Computed values

ωB97M-V//r2SCAN+rVV10 gives the reaction [C4H9S]* + HfCl4 → Cl* + [C4H9S]HfCl3* at a full inhibitor layer of butanethiol (bound by BuSH + OH* → C4H9S* + H2O; 3.8 per nm²) on hydroxylated m-HfO₂(1̄11) (2.3 terminal OH/nm², 2.3 bridging OH/nm²) (1.31 nm² surface unit cell) (remark: not checked against measurements; in the adsorbed product the ligand only bridges to the surface) a reaction energy to the adsorbed products, relative to the separated reactants of -2.00 eV.